First-principles data

formula, space group, theory, result
YAuSnSeS2, Cmcm, r2SCAN+rVV10, minimum gold–sulfur bond distance d_min 2.35 Å; minimum yttrium–sulfur bond distance d_min 2.76 Å; minimum yttrium–selenium bond distance d_min 2.77 Å; minimum tin–selenium bond distance d_min 2.78 Å
indium phosphate (InPO4), Pnma, DFT (r2SCAN), In 5s PDOS per atom integrated over occupied states 0.5; band center ε_5s − E_VBM of occupied In states -5.96 eV; In 5p PDOS per atom integrated over occupied states 0.7; band center ε_5p − E_VBM of occupied In states -4.39 eV; P 3p PDOS per atom integrated over occupied states 1.0; band center ε_3p − E_VBM of occupied P states -4.86 eV